Crystal  Symmetry  Method  Remark  a-axis phonon-limited resistivity at 295 K [μΩ cm]  Electrical resistivity due to phonon scattering at 295 K, current along b [μΩ cm]  c-axis phonon-limited resistivity at 295 K [μΩ cm]  Average electrical resistivity over crystal directions at 295 K, phonon scattering only [μΩ cm]
CaNiIn4  Cmcm  r²SCAN + Boltzmann transport  this method missed its lab check  9.53  20.9  15.3  13.7
AlNi2Lu2  Immm, No. 71  RPBE + Boltzmann transport  the same calculation in r2SCAN missed its lab check  11.7  45.7  24.2  20.2